| Formula | Symmetry | Theory | Calculated smallest direct gap [eV] |
|---|---|---|---|
| Ge3Si | Pmn21 | GW (G0W0 from PBE) | 0.621 |